{"formula": "Sn_Ru in a-Ru₇₀Ta₃₀", "case": "avg. over sites", "xc": "RPBE on r²SCAN geometries", "remark": "the same calculation in r2SCAN missed its lab check; a learned potential made the glass; other atoms move most in some hops; sites were chosen for an easy hop of the host's atom", "vacancy-mechanism activation energy referenced to Ru self-diffusion, ΔE_m − E_b with E_b positive for attraction [eV]": -0.92}
{"formula": "substitutional zinc (Zn_Hf) near the interface in an amorphous HfO₂-on-InGaZnO₄ stack, both layers amorphous", "case": "at a depth of 2.6 Å in amorphous HfO₂ from interface 2, 6-fold coordinated by O", "xc": "HSE06", "remark": "one site in one model", "net magnetic moment (spin only) in charge state 0 [Bohr magnetons]": 0.00, "shortest bond length of the Zn atom, to O, charge state 0 [angstrom]": 1.869, "IAO charge of the Zn atom, charge state 0 [e]": 1.52}
{"formula": "hexagonal intermetallic IrAl₃", "sg": "P6₃/mmc", "case": "(0001) facet, Na3As-type structure, 15.5 Å slab, relaxed in the 1×1 cell, cut between atomic planes 1.24 Å apart, with Al outermost on both sides, for the Ir atom 1.29 Å below the outermost atom", "xc": "r²SCAN", "remark": "r2SCAN probably overstates the clean faces' magnetism; may depend on the slab's thickness", "outward displacement from the ideal bulk position [angstrom]": -0.05, "in-plane displacement from the bulk position [angstrom]": 0.00, "net Bader charge [e]": -5.04, "closest Ir-Al contact [angstrom]": 2.476, "atomic moment μ_at [Bohr magnetons]": 0.15}
{"formula": "(-111)-oriented monoclinic ZrO₂ after surface hydroxylation (4.5 × 10¹⁴ OH/cm² in bridging sites)", "case": "C atom (bonded to 2 H, N and C; one of 3 alike) of intact adsorbed NEt3, surface concentration Γ = 0.75 nm⁻²", "xc": "HSE06 ΔSCF on r²SCAN+rVV10 geometries", "remark": "its lab check passed, but had no case like this", "C 1s core ionization energy (relative to the vacuum level of the surface with no adsorbate, calibrated using one experimental peak) [eV]": 290.42}
{"formula": "bare α-quartz SiO2(0001), closed by siloxane bridges", "case": "etch step (*O)2SiF2 + HF(g) + HF(g) → (*O)SiF3 + *OH + HF(g) (HF breaking the Si-O back bond, with a second HF as the proton's relay; once the site has reacted with 2 HF), 1.44 nm² cell", "xc": "HSE06-D3(BJ)//r²SCAN+rVV10", "remark": "one edge is a state of the slab's back", "E_LUMO of the reacted slab (E_vac = 0, any gas product removed) [eV]": -2.13}
{"formula": "heterobilayer with SnS₂ on top of polar CuBiP₂S₆", "case": "√3×√3 supercell stacked on 1×1 with a 30° rotation, lattice mismatch taken up by the polar layer, whose dipole points away from the SnS₂ on its side without Cu", "xc": "HSE06-D3(BJ) on r²SCAN+rVV10 geometries", "remark": "not checked against measurements", "electric potential of the vacuum above relative to the vacuum below [V]": -0.320}
{"formula": "the gas-phase ligand exchange Mo(CH2CHCH2)4 + Al(CH3)3 → Mo(CH2CHCH2)3(CH3) + Al(CH2CHCH2)(CH3)2", "xc": "r²SCAN-D4//ωB97X-D3(BJ)", "remark": "not checked against measurements; part of the path wasn't followed, so the barrier may be higher", "H(TS) − H(separated reactants) at 298 K on the singlet (S = 0) surface [kJ/mol]": 63.2}
{"formula": "a-In-Ga-O (cation ratio In:Ga = 3:1)", "case": "O atom (bonded to 3 In and 1 Ga; 3.79 Å from the defect) at interstitial H (charge -1; as a hydroxyl; nearest metals Ga at 2.3 Å, Ga at 2.4 Å, In at 2.8 Å, In at 3.0 Å and In at 3.1 Å)", "xc": "HSE06 on r²SCAN geometries", "remark": "such values missed their lab check; a learned potential made the glass; it may ionize in a larger cell; metals trap two of the electrons, and in HSE06 such forms are almost never as stable as charge +1", "C_Q(¹⁷O) [MHz]": -3.29}
{"formula": "Mo3Al", "sg": "Pm-3n", "case": "free-standing 1.18 nm thick (100) film, 9 atomic layers, both faces Al/Mo-terminated, 300 K, current along the less conductive in-plane <100> axis", "xc": "PBEsol on rescaled r²SCAN geometries", "remark": "not checked against measurements", "ballistic conductance per unit width at E − E_F = -0.2 eV [G₀/nm]": 9.56, "ballistic conductance per unit width at E − E_F = -0.1 eV [G₀/nm]": 9.29, "ballistic conductance per unit width at E − E_F = +0.1 eV [G₀/nm]": 8.71, "ballistic conductance per unit width at E − E_F = +0.2 eV [G₀/nm]": 9.11}
{"formula": "a-Si₂N₂O with 1.7 NH₂/nm², 3.4 OH/nm² and 3.4 NH/nm²", "case": "Cl atom (bonded to B; one of 3 alike) of intact adsorbed BCl3, surface concentration Γ = 0.85 nm⁻²", "xc": "HSE06 ΔSCF on r²SCAN+rVV10 geometries", "remark": "not checked against measurements; one small patch, and a learned potential made the glass; the surface is metastable, as it has a lower form; a bond of the surface opens", "Cl 2p3/2 BE shift (reference: Cl attached to B in BCl₃ vapor) [eV]": -3.59}
{"formula": "substitutional nitrogen (N_O) near the interface in an amorphous HfO₂-on-In₃GaZn₂O₈ stack, both layers amorphous", "case": "0.5 Å into the amorphous HfO2 from interface 1, at a site bonded to 2 Hf + 1 In + 1 Zn, Fermi level at the VBM of amorphous In3GaZn2O8, against N2 molecules and O2 molecules", "xc": "r²SCAN", "remark": "one site in one model; includes a wider rearrangement of the stack; not checked against measurements", "formation energy (q = +1) [eV]": 4.46}
{"formula": "cubic nickel monoaluminide", "sg": "Pm-3m", "case": "randomly placed Ge atoms on Al sites, defect-to-lattice-site ratio 25.0:100, corresponding to 50% of the aluminum positions", "xc": "PBEsol", "typical Al–Al nearest-neighbor distance [angstrom]": 2.83, "typical nearest-neighbor distance from Al to Ge [angstrom]": 2.82, "typical nearest-neighbor distance from Al to Ni [angstrom]": 2.47, "typical Ge–Ge nearest-neighbor distance [angstrom]": 2.94, "typical nearest-neighbor distance from Ge to Ni [angstrom]": 2.43, "typical Ni–Ni nearest-neighbor distance [angstrom]": 2.78}
{"formula": "interstitial Cl in amorphous In-Ga oxide (In:Ga = 1:2)", "case": "Fermi level at the conduction band minimum, against ½Cl2", "xc": "r²SCAN", "remark": "a learned potential made the glass; not checked against measurements", "site-to-site standard deviation of the formation energy in charge state -1 [eV]": 0.16}
{"formula": "GaSb (F-43m) with In on 3.12% of the Ga sites (5.5×10²⁰ cm⁻³)", "case": "periodic array of neutral dopants, at the undoped r2SCAN+rVV10 lattice, no spin-orbit coupling", "xc": "LAK on r²SCAN geometries", "remark": "not checked against measurements", "conduction band velocity normalized to the undoped band's at the level one electron per dopant would reach (corrected for the dopant array's band folding)": 1, "conduction-band spectral weight after unfolding, at the energy one electron per impurity atom would reach [%]": 98, "In-derived fraction of the conduction band (CB) at the nominal Fermi level for one electron per impurity [%]": 0.8, "wavefunction weight of the undoped conduction band on the replaced atom, at the nominal Fermi level for one electron per impurity atom [%]": 1.5}
{"formula": "cubic hafnium mononitride", "sg": "Fm-3m", "case": "free-standing 0.43 nm diameter [111] nanowire, Hf₅N₅ per period, 10 atoms in total", "xc": "PBEsol on rescaled r²SCAN geometries", "remark": "not checked against measurements", "formation energy per atom relative to the parent bulk crystal at 0 K [eV atom⁻¹]": 2.048, "(E − E_bulk)/A at 0 K (A the nominal surface area) [J m-2]": 3.13}
{"formula": "wurtzite aluminum nitride", "sg": "P6₃mc", "case": "O_N–Ti_Al center, global-minimum configuration found for each charge state", "xc": "HSE06", "remark": "not checked against measurements", "algebraically smallest eigenvalue of P_ij, the elastic dipole tensor, in the -1 charge state with E_F at the valence-band edge (positive if the crystal expands) [eV]": 0.2, "second-largest principal value of the elastic dipole tensor P_ij at q = -1 with the Fermi level at the valence band edge (positive sign for expansion) [eV]": 15.1, "largest elastic dipole eigenvalue at charge -1, Fermi energy at the valence-band maximum (positive if the lattice expands) [eV]": 15.8}